Simulation summary

formula	functional	remark	standard deviation of the ε(+1/-1) transition level across defect sites [eV]
fluorine-on-oxygen substitutional defect in InGaZnO$_{4}$ (amorphous, low density, 5.53 g/cm³)	HSE	a learned potential made the glass; not checked against measurements; some of its traps are shallow in r2SCAN, and may ionise in a larger cell	0.26